First-principles data

1. gas-phase reaction C6H5NH2 + Si(OH)(OSiH3)3 → H2O + Si(OSiH3)3(NHC6H5), second reactant: a molecular model of a lone silanol; surface modeled: silica: PBE0-D3(BJ)//ωB97X-D3(BJ) (remark: not checked against measurements) reaction enthalpy at 298 K 31.0 kJ/mol
2. gaseous IrBr4, name: iridium tetrabromide: ωB97M-V//ωB97X-D3(BJ) (remark: a ground state's spin is unsure; spin-contaminated) Br 4p share of the orbital emptied by vertical ionization 51 %, Ir 5d share of the orbital emptied by vertical ionization 46 %, root-mean-square radius of the orbital emptied by vertical ionization 2.0 Å
3. hydroxylated (-111) face of monoclinic-phase HfO2 bearing 2.3 terminal and 2.3 bridging OH groups per square nanometer, C atom (bonded to F and 2 C, and to Hf of the surface) of intact adsorbed hexafluorobutadiene, surface coverage 0.76 nm⁻²: r²SCAN ΔSCF on r²SCAN+rVV10 geometries (remark: not checked against measurements; a bond of the surface opens) core-level C 1s binding-energy shift (relative to C bonded to 2 C and F in gaseous C4F6) -3.30 eV, initial-state part of the C 1s shift (relative to C bonded to 2 C and F in gaseous C4F6) -1.66 eV, final-state (screening) part of the C 1s shift (relative to C bonded to 2 C and F in gaseous C4F6) -1.64 eV
4. non-crystalline InGaZnO4 formed by cooling at 270 kelvin per picosecond, O atom (bonded to 1 In and 2 Ga at 1.83 to 2.30 Å), defect-free quenched configuration #2: r²SCAN with semicore states (remark: such values missed their lab check; a learned potential made the glass) quadrupole coupling C_Q of ¹⁷O 5.90 MHz
5. the second transition state in the aqueous oxidation of the Ga-As bond of Ga(OH)2(H2O)-AsH2 (a cluster model of GaAs) by H2O2, no further explicit waters, etchant at 1 mol/L, multistep oxidation; at this point: Ga-O forms, As-O forms, Ga-As breaks, O-O breaks and 2 H transfers: ωB97M-V/SMD//B3LYP-D4 (remark: probably too high, as this functional overestimates saddles with a long O-O bond) Ga-As Wiberg bond order (bond to the leaving group) 0.78, intrinsic atomic orbital charge on the central Ga 1.12 e, intrinsic atomic orbital charge on the leaving As -0.07 e
6. rutile TiO2 with 1 Mg for Ti and 1 O vacancy in 8 formula units, lowest arrangement found, (101) film clamped to the lattice of RuO2, space group P1, the ideal rutile cell's axes: LDA (remark: not checked against measurements; for one orientation of the dopants) lattice constant a 4.581 Å, lattice constant b 4.431 Å, lattice constant c 2.967 Å, volume per formula unit 30.09 Å³, largest deviation of a cell angle from 90° 1.5 degrees
7. gaseous Co(C2Me2)(CO)(NO), name: (2-butyne)(carbonyl)(nitrosyl)cobalt: ωB97X-D3(BJ) shortest Co-C distance (center to ligand) 1.818 Å, longest Co-C distance (center to ligand) 1.955 Å, Co-N distance 1.685 Å, C-Co-C2Me2 angle 112 degrees, C-Co-N angle 115 degrees, C2Me2-Co-N angle 132 degrees
8. gas-phase ligand exchange SiH(N(CH3)2)3 + Al(CH3)3 → Si(CH3)(N(CH3)2)3 + AlH(CH3)2: ωB97M-V on a saddle from the learned potential OrbMol-v2 (remark: not checked against measurements; DFT didn't confirm this saddle) transition-state electronic energy relative to the separated reactants (singlet path) 40.7 kJ/mol
9. β-Si3N4(0001) with 6.0 NH2 and 6.0 NH per nm², Si atom (bonded to 4 F, and to N of the surface) of intact adsorbed SiF4, coverage 0.67 per nm²: PBEsol ΔSCF on r²SCAN+rVV10 geometries (remark: not checked against measurements) core-level Si 2p3/2 binding-energy shift (relative to Si bonded to 4 F in gaseous SiF4) -4.18 eV
10. Ru(0001) bearing 1.0 terrace Cl per nm², etch step *RuO2 + *Cl → RuO2Cl(g) (the Ru is an adatom, and takes Cl from the terrace), periodic surface cell, 1.01 nm² in area: RPBE//r²SCAN+rVV10 (remark: not checked against measurements; a structure isn't fully relaxed; the open-shell product is less sure) overall barrier (largest rise from any state to a later one, desorption included) 3.46 eV
11. the gas-phase reaction HCl + Si(NH2)3 → H + SiCl(NH2)3, second reactant: a molecular model of a K centre, which is a threefold Si with an unpaired electron; surface modeled: silicon nitride: transition-state theory with Eckart tunneling on PW6B95-D3(BJ)//ωB97X-D3(BJ) (remark: not checked against measurements) log10 of the rate constant in cm³ molecule⁻¹ s⁻¹ (100 °C, high-pressure limit) -17.1, log10 of the rate constant in cm³ molecule⁻¹ s⁻¹ (200 °C, high-pressure limit) -16.2, log10 of the rate constant in cm³ molecule⁻¹ s⁻¹ (300 °C, high-pressure limit) -15.6, log10 of the rate constant in cm³ molecule⁻¹ s⁻¹ (400 °C, high-pressure limit) -15.2
12. CCCC(ads) → 2 C2(ads) on RuAl(100) with Al termination: harmonic transition-state theory on optB88-vdW//rev-vdW-DF2 (remark: the same calculation in rev-vdW-DF2 missed its lab check on barriers) log10 of the forward rate constant in s⁻¹ (200 °C) 7.2, log10 of the forward rate constant in s⁻¹ (300 °C) 8.2, log10 of the forward rate constant in s⁻¹ (400 °C) 8.9, log10 of the backward rate constant in s⁻¹ (300 °C, per site at unit coverages) 7.2
13. InAs (F-43m) with S on 3.12% of the As sites (5.6×10²⁰ cm⁻³), periodic array of neutral dopants, at the undoped r2SCAN+rVV10 lattice: r²SCAN (remark: the same calculation in HSE06 missed its lab check) change from spin-orbit coupling in the optical effective mass (undoped host with as many electrons in rigid bands) 0.0 %
14. amorphous In-Ga-O with In:Ga = 1:5, Ga atom (bonded to 4 O at 1.83 to 1.95 Å), defect-free quenched configuration #2: HSE06 on r²SCAN geometries (remark: such values missed their lab check; a learned potential made the glass) quadrupole coupling C_Q of ⁷¹Ga 22.5 MHz
15. isolated Co adatom on Cl-passivated Si(111) with one Cl per top-layer Si atom: GGA-PBEsol (remark: the same calculation in r2SCAN+rVV10 missed its lab check on barriers; the adatom is metastable, as it's lower once it enters or rearranges the surface; it may sink or react before it hops; it lies within the top layers, so is no ordinary adatom) hopping diffusion barrier in the easiest direction 1.022 eV
16. quartz (SiO2) (P3221), N-Ga pair (N_O–Ga_Si), charge 0, spin 1, about C1 symmetry, nucleus: Si with 3 O at 1.59 Å and 1 N at 1.77 Å, 1.77 Å from the atom with the most spin: r²SCAN on HSE06 geometries net spin on the atom (in its Voronoi cell) 0.002 electrons
17. Co(0001) with adsorbed PH3 and no other surface species or termination layer, molecularly adsorbed at 1.19 per nm²: r²SCAN+rVV10 (remark: at best metastable, as a reacted form is lower in r2SCAN+rVV10) deformation energy of the surface 0.11 eV, deformation energy of the adsorbate 0.37 eV, interaction energy of the deformed adsorbate and surface -2.08 eV, nonlocal dispersion term of the adsorption energy -0.26 eV, zero-point energy change on adsorption 0.03 eV, highest harmonic wavenumber of the adsorbate 2356 cm-1
18. Si0.5Ge0.5(100)-(2×1), with one F on each dimer atom, etch step (*Ge)2(*SiF)GeF → the surface without it + GeF2(g) (GeF2 leaving, with its neighbour's F), periodic surface cell, 1.22 nm² in area: r²SCAN+rVV10 (remark: this method missed its lab check on desorption; for the first to leave a perfect terrace; one random arrangement of the alloy) reaction energy (to the separated products) 4.56 eV, desorption energy of the gaseous product 0.85 eV
19. gaseous BMe(OSiMe3), name: methyl(trimethylsiloxo)boron: ωB97M-V//ωB97X-D3(BJ) (remark: not checked against measurements) adiabatic ionization energy 4.92 eV
20. interstitial H in a stack of amorphous HfO2 sandwiched between TiN(001) electrodes, site 8.6 Å from the electrode's outer plane (interface 1, in a-HfO2), 8.6×10¹³ /cm²: HSE06 (remark: one site in one model) charge state at the electrode's Fermi level -1 e, number of Bader electrons that the electrode gains from the defect -0.45, length of the H atom's shortest bond, to Hf 1.83 Å, Bader charge of the H atom -0.49 e
21. reaction Al(CH3O)* → Al* + CH3O* on Al-terminated Al3Ta(110): harmonic transition-state theory on rev-vdW-DF2 (remark: this method missed its lab check on barriers; no saddle, as the path falls straight to the products) log10 of the forward rate constant in s⁻¹ (200 °C) 10.2, log10 of the forward rate constant in s⁻¹ (300 °C) 10.7, log10 of the forward rate constant in s⁻¹ (400 °C) 11.0, log10 of the backward rate constant in s⁻¹ (300 °C, per site at unit coverages) 7.5
22. clean Ir(111), Cl atom (in Cl3Si; bonded to Si, and to Ir of the surface) of reacted SiCl4 (split into Cl3Si (on Ir) and Cl (on Ir)), surface coverage 0.98 nm⁻²: PBEsol ΔSCF on r²SCAN+rVV10 geometries (remark: not checked against measurements; other products may be lower) core-level Cl 2p3/2 binding-energy shift (relative to Cl bonded to Si in gaseous SiCl4, after adding the adsorbate-free surface's work function) -2.16 eV
23. L12 Ir3V, J ∥ [100] on (001), single crystal, Fuchs-Sondheimer-type diffuse surfaces with p = 0: r²SCAN + a Boltzmann size-effect model (remark: not checked against measurements; its bulk resistivity comes from a calculation that missed its lab check) thin-film resistivity at 295 K (5 nm thick) 22.4 μΩ cm, thin-film resistivity at 295 K (10 nm thick) 16.7 μΩ cm, thin-film resistivity at 295 K (20 nm thick) 13.6 μΩ cm
24. 2H-AlN, substitutional Hf on the Al site (Hf_Al), minimum-energy configuration at every charge state: r²SCAN (remark: not checked against measurements) relaxation volume (charge +1, Fermi level at the valence band top) 8.0 Å³, relaxation volume (charge +1, Fermi level at the conduction band bottom) 14.7 Å³, slope of the formation energy with tensile biaxial strain in the (001) plane (charge +1, Fermi level at the valence band top) -106 meV/%, slope of the formation energy with tensile strain under uniaxial stress along [100] (charge +1, Fermi level at the valence band top) -38 meV/%
25. La,Ta co-doped antipolar orthorhombic Pbca Hf0.5Zr0.5O2 with 12.5% La and 12.5% Ta on the cation sites, fully relaxed Hf12Zr12La4Ta4O64 supercell, one special quasi-random structure: LDA (remark: not checked against measurements) shortest edge of the pseudocubic cell 5.036 Å, middle edge of the pseudocubic cell 5.078 Å, longest edge of the pseudocubic cell 5.226 Å
26. 3C-SiC (F-43m), substitutional S on the C site (S_C), 1E20 defects/cc, defect charge +2, free-carrier scattering off: HSE06 (partly with r²SCAN force constants) + T-matrix and Boltzmann transport (remark: the same calculation in r2SCAN missed its lab check on dopants that give free carriers; the defect's scattering is probably a little low; may not be converged in the phonon mesh) lattice thermal conductivity at 300 K (free paths limited by boundaries to 20 nm) 31.9 W/(m K), lattice thermal conductivity at 300 K (free paths limited by boundaries to 100 nm) 76.2 W/(m K), lattice thermal conductivity at 300 K (free paths limited by boundaries to 1000 nm) 158 W/(m K)
27. Mo (Im-3m), Mo-site Os impurity at the screw dislocation (b = 1/2⟨111⟩), b = 1/2⟨111⟩, line direction ⟨111⟩, defect spacing of 8.1 Å along the line: GGA-PBEsol distance from Os to its nearest atom (at the core) 2.64 Å, Löwdin charge of Os (at the core) 0.17 e, distance of its best site from the core's centre 1.6 Å, excess Voronoi volume of its best site in the clean core 3.3 %
28. second intermediate in the aqueous oxidation of the Ge-Si bond of Ge(OSiH3)(SiH3)2-SiH3 (a cluster model of SiGe under its native oxide) by HO2⁻, 3 further explicit waters, etchant at 1 mol/L, multistep oxidation; at this point: with the bond whole: ωB97M-V/SMD//B3LYP-D4 Ge-Si Wiberg bond order (bond to the leaving group) 0.42, intrinsic atomic orbital charge on the central Ge 0.07 e, intrinsic atomic orbital charge on the leaving Si 0.83 e
29. amorphous Al2O3 with 7.2 OH per nm², acetic acid adsorbed, 1.11 nm² cell: transition-state theory on HSE06-D3(BJ)//r²SCAN+rVV10 (remark: not checked against measurements; includes a surface proton's move; one patch of a glass that a learned potential made; the slab has a lower form) Arrhenius activation energy of molecular desorption (250 °C) 1.36 eV, log10 of the rate constant of molecular desorption in s⁻¹ (150 °C) 2.2, log10 of the rate constant of molecular desorption in s⁻¹ (250 °C) 5.3, log10 of the rate constant of molecular desorption in s⁻¹ (350 °C) 7.4, log10 of the rate constant of molecular desorption in s⁻¹ (450 °C) 8.9
30. amorphous In-Ga-Zn oxide (In:Ga:Zn = 3:1:1), Zn atom (bonded to 4 O at 1.92 to 2.01 Å), defect-free, quenched sample 3: r²SCAN (remark: such values missed their lab check; a learned potential made the glass; the sign means little, as η is near 1) quadrupole coupling C_Q of ⁶⁷Zn -14.3 MHz, field-gradient asymmetry η 0.95
31. gas-phase ligand exchange CoCp2 + AlCl3 → CoCpCl + AlCpCl2: ωB97X-D3(BJ) (remark: spin-contaminated) transition-state entropy at 298 K and 1 bar (relative to the separated reactants, doublet path, step 2 of 2) -174.2 J/(mol K), zero-point contribution to the transition-state enthalpy (relative to the separated reactants, doublet path, step 2 of 2) 2.9 kJ/mol
32. polar orthorhombic (Pca21) HfO2 with Ce on 3.12% of the cation sites, 0 GPa, one Hf31CeO64 quasirandom supercell, lowest of the unconstrained ferroelectric switching paths found, 32 formula units: HSE06 on r²SCAN+rVV10 geometries (remark: not checked against measurements) switching barrier 71.0 meV per formula unit